Compound; Case; Theory; Remark; Result
non-crystalline Ga-Zn oxide of metal composition Ga:Zn = 1:2; "O atom (bonded to 3 Ga; 2.88 Å from the defect) at an O vacancy (charge 0; the missing O was bonded to 1 Ga and 3 Zn; nearest metals Ga at 1.4 Å, Zn at 2.0 Å, Zn at 2.4 Å, Zn at 2.5 Å and Ga at 3.4 Å)"; r2SCAN meta-GGA; "such values missed their lab check; a learned potential made the glass; includes a lasting rearrangement of the glass"; "¹⁷O quadrupolar coupling constant C_Q 5.44 MHz; quadrupolar asymmetry parameter η_Q 0.26"
amorphous InGaZnO_x (In/Ga/Zn molar ratio 1/4/1); "O atom (neighbours Ga at 1.84 Å (which has 4 O), Zn at 1.99 Å (4 O), In at 2.11 Å (6 O); 2.58 Å from the defect) at an O vacancy (charge 0; the missing O was bonded to 2 Ga and 1 Zn; nearest metals Ga at 1.5 Å, Ga at 1.6 Å, Zn at 2.2 Å, Zn at 3.6 Å and Zn at 3.6 Å)"; r2SCAN meta-GGA; "such values missed their lab check; a learned potential made the glass"; "¹⁷O quadrupolar coupling constant C_Q 4.87 MHz; quadrupolar asymmetry parameter η_Q 0.88"
non-crystalline In-Zn oxide of metal composition In:Zn = 1:2; "O atom (bonded to 4 Zn; 3.28 Å from the defect) at an O vacancy holding one H (charge -1; as H on metal; the missing O was bonded to 5 Zn; nearest metals Zn at 1.8 Å, Zn at 1.9 Å, Zn at 2.1 Å, Zn at 2.2 Å and Zn at 2.3 Å)"; HSE06 on r2SCAN geometries; "such values missed their lab check; a learned potential made the glass; it may ionize in a larger cell; metals trap two of the electrons, and in HSE06 such forms are almost never as stable as charge +1"; ¹⁷O quadrupolar coupling constant C_Q 2.76 MHz
amorphous InGaZnO_x (In/Ga/Zn molar ratio 2/3/1); "O atom (bonded to 2 In and 1 Ga; 2.99 Å from the defect) at an O vacancy with one H 2.5 Å away (charge -1; as H on metal; the missing O was bonded to 2 In, 1 Ga and 1 Zn; the metals nearest to the vacant site are In at 1.6 Å, Ga at 1.7 Å, Zn at 2.3 Å, In at 2.6 Å and In at 3.5 Å)"; HSE06 on r2SCAN geometries; "such values missed their lab check; a learned potential made the glass; metals trap two of the electrons, and in HSE06 such forms are almost never as stable as charge +1"; ¹⁷O quadrupolar coupling constant C_Q 6.52 MHz
amorphous InGaZnO_x (In/Ga/Zn molar ratio 1/3/2); "O atom (bonded to 2 Ga and 2 Zn; 3.36 Å from the defect) at an O vacancy (charge +2; the missing O was bonded to 3 Ga and 1 Zn; nearest metals Ga at 2.1 Å, Ga at 2.3 Å, Ga at 2.3 Å, Zn at 2.4 Å and Ga at 3.0 Å)"; HSE06 on r2SCAN geometries; "such values missed their lab check; a learned potential made the glass"; ¹⁷O quadrupolar coupling constant C_Q 0.78 MHz
amorphous InGaZnO_x (In/Ga/Zn molar ratio 2/1/3); "O atom (bonded to 1 In and 3 Zn; 3.29 Å from the defect) at an O vacancy holding one H (charge +1; as H on metal; the missing O was bonded to 4 In; nearest metals In at 2.1 Å, In at 2.2 Å, In at 2.4 Å, In at 2.7 Å and Zn at 3.0 Å)"; r2SCAN meta-GGA; "such values missed their lab check; a learned potential made the glass"; "¹⁷O quadrupolar coupling constant C_Q -3.85 MHz; quadrupolar asymmetry parameter η_Q 0.36"
non-crystalline In-Ga oxide of metal composition In:Ga = 1:5; "O atom (bonded to 1 In and 2 Ga; 2.62 Å from the defect) at interstitial H (charge +1; as a hydroxyl; nearest metals Ga at 2.3 Å, Ga at 2.5 Å, Ga at 2.7 Å, In at 2.9 Å and In at 3.1 Å)"; LAK on r2SCAN geometries; "such values missed their lab check; a learned potential made the glass"; ¹⁷O quadrupolar coupling constant C_Q 6.15 MHz
non-crystalline In-Zn oxide of metal composition In:Zn = 1:1; "O atom (bonded to 2 In and 2 Zn; 2.91 Å from the defect) at an O vacancy holding one H (charge +1; as H on metal; the missing O was bonded to 3 In and 1 Zn; nearest metals Zn at 1.8 Å, In at 2.2 Å, In at 2.3 Å, In at 2.8 Å and In at 2.9 Å)"; r2SCAN meta-GGA; "such values missed their lab check; a learned potential made the glass; the sign means little, as η is near 1"; "¹⁷O quadrupolar coupling constant C_Q 3.30 MHz; quadrupolar asymmetry parameter η_Q 0.92"
amorphous InGaZnO_x (In/Ga/Zn molar ratio 5/1/6); "O atom (neighbours Zn at 1.97 Å (which has 4 O), Zn at 1.97 Å (4 O), Zn at 2.03 Å (5 O), In at 2.26 Å (6 O); 3.99 Å from the defect) at an O vacancy holding one H (charge -1; as H on metal; the missing O was bonded to 4 In; nearest metals In at 1.5 Å, In at 2.1 Å, In at 2.2 Å, In at 2.5 Å and Zn at 3.7 Å)"; HSE06 on r2SCAN geometries; "such values missed their lab check; a learned potential made the glass; it may ionize in a larger cell; metals trap two of the electrons, and in HSE06 such forms are almost never as stable as charge +1; the sign means little, as η is near 1"; "¹⁷O quadrupolar coupling constant C_Q -1.82 MHz; quadrupolar asymmetry parameter η_Q 0.97"
non-crystalline In-Zn oxide of metal composition In:Zn = 1:3; O atom (bonded to 2 In and 2 Zn at 1.92 to 2.23 Å), melt-quench model no. 7, without defects; r2SCAN with semicore states; "such values missed their lab check; a learned potential made the glass"; ¹⁷O quadrupolar coupling constant C_Q -1.68 MHz
non-crystalline Ga-Zn oxide of metal composition Ga:Zn = 1:1; "O atom (bonded to 2 Ga and 1 Zn; 2.92 Å from the defect) at an O vacancy (charge 0; the missing O was bonded to 3 Ga; nearest metals Ga at 1.5 Å, Ga at 1.9 Å, Ga at 2.1 Å, Zn at 3.2 Å and Zn at 3.6 Å)"; r2SCAN meta-GGA; "such values missed their lab check; a learned potential made the glass; includes a lasting rearrangement of the glass"; "¹⁷O quadrupolar coupling constant C_Q 5.31 MHz; quadrupolar asymmetry parameter η_Q 0.52"
amorphous InGaZnO_x (In/Ga/Zn molar ratio 1/2/1); "O atom (bonded to 1 In, 2 Ga and 1 Zn; 3.51 Å from the defect) at an O vacancy (charge 0; the missing O was bonded to 1 In and 2 Zn; nearest metals Zn at 1.6 Å, In at 1.6 Å, Zn at 1.9 Å, Ga at 3.4 Å and Ga at 3.6 Å)"; LAK on r2SCAN geometries; "such values missed their lab check; a learned potential made the glass"; ¹⁷O quadrupolar coupling constant C_Q -2.86 MHz
a-InGaZnO₄; "O atom (bonded to 2 Ga and 1 Zn; 3.70 Å from the defect) at an O vacancy with one H 2.7 Å away (charge -1; as H on metal; the missing O was bonded to 1 In and 2 Zn; the metals nearest to the vacant site are Zn at 1.2 Å, Zn at 1.8 Å, In at 2.3 Å, Ga at 2.9 Å and Ga at 2.9 Å)"; r2SCAN meta-GGA; "such values missed their lab check; a learned potential made the glass; metals trap two of the electrons, and in HSE06 such forms are almost never as stable as charge +1"; "¹⁷O quadrupolar coupling constant C_Q 6.21 MHz; quadrupolar asymmetry parameter η_Q 0.25"
amorphous In-Ga oxide (In:Ga = 1:1); O atom (bonded to 3 In and 1 Ga at 1.94 to 2.34 Å), defect-free, quenched sample 6; r2SCAN with semicore states; "such values missed their lab check; a learned potential made the glass"; ¹⁷O quadrupolar coupling constant C_Q -1.70 MHz
non-crystalline In-Ga oxide of metal composition In:Ga = 3:1; "O atom (bonded to 3 In and 1 Ga; 2.62 Å from the defect) at interstitial H (charge +1; as a hydroxyl; nearest metals Ga at 2.5 Å, In at 2.6 Å, In at 2.9 Å, In at 3.0 Å and In at 3.1 Å)"; r2SCAN meta-GGA; "such values missed their lab check; a learned potential made the glass"; "¹⁷O quadrupolar coupling constant C_Q -4.45 MHz; quadrupolar asymmetry parameter η_Q 0.47"
amorphous InGaZnO_x (In/Ga/Zn molar ratio 3/1/1); "O atom (bonded to 2 In and 1 Ga; 3.24 Å from the defect) at an O vacancy with one H 2.9 Å away (charge -1; as H on metal; the missing O was bonded to 2 In, 1 Ga and 1 Zn; the metals nearest to the vacant site are In at 1.4 Å, Ga at 1.7 Å, In at 2.5 Å, Zn at 2.5 Å and In at 3.6 Å)"; r2SCAN meta-GGA; "such values missed their lab check; a learned potential made the glass; metals trap two of the electrons, and in HSE06 such forms are almost never as stable as charge +1"; "¹⁷O quadrupolar coupling constant C_Q 4.82 MHz; quadrupolar asymmetry parameter η_Q 0.70"